DFT-r2SCAN gives the (101) surface of B₃Co₃Mn₂Mo (space group Pmma) a surface formation energy of 2.83 J/m².
r2SCAN+rVV10 gives the (101̄4) surface of In₂S₅Zn₂ (space group R3m) a surface formation energy of 0.53 J/m².
DFT-r2SCAN gives the (100) surface of FeGa (space group Pnma) a surface formation energy of 1.16 J/m².
DFT-r2SCAN predicts that the (0001) surface of Fe₂W (space group P6₃/mmc) has a surface formation energy of 2.96 J/m².
DFT-r2SCAN gives the (411) surface of As₂Cd (space group I4₁22) a surface formation energy of 0.55 J/m².
r2SCAN+rVV10 gives the (202̄3) surface of S₉Sc₄Zr₅ (space group P6̄m2) a surface formation energy of 1.59 J/m².
r2SCAN+rVV10 predicts that the (310) surface of BiMnO₃ (space group Cc) has a surface formation energy of 0.62 J/m².
DFT-r2SCAN gives the (011̄2) surface of Lu₃MgN₅Zr (space group P3m1) a surface formation energy of 1.74 J/m².
DFT-r2SCAN gives the (111) surface of TaIrSi (space group Pnma) a surface formation energy of 2.65 J/m².
DFT-r2SCAN gives the (011̄1) surface of FeIr₂ (space group P3̄m1) a surface formation energy of 2.29 J/m².
DFT-r2SCAN predicts that the (10-10) surface of SrCO3 (space group P62) (remark: perhaps lowered by a distortion) has a surface formation energy of 0.08 J/m².
r2SCAN+rVV10 predicts that the (211) surface of AsCu₃Te₄ (space group I4̄2m) has a surface formation energy of 0.47 J/m².
DFT-r2SCAN predicts that the (112̄3) surface of HMnTi (space group R3) has a surface formation energy of 1.61 J/m².
DFT-r2SCAN predicts that the (110) surface of MnTa (space group P4/nmm) has a surface formation energy of 2.30 J/m².
DFT-r2SCAN gives the (110) surface of Al₃Co₆Fe₂Zr (space group Immm) a surface formation energy of 2.55 J/m².
DFT-r2SCAN gives the (101̄1) surface of Bi₂LiO₆Os (space group R3) (remark: may be polar) a surface formation energy of 0.66 J/m².